Simulation summary

According to DFT (r2SCAN), Be at the Σ5 (310)[001] symmetric tilt grain boundary in bcc Mo (one solute atom per 0.78 nm²) (remark: this method missed its lab check) has a ΔE_seg for the most stable segregation site, bulk Mo substitutional reference (negative = attractive) of -1.16 eV.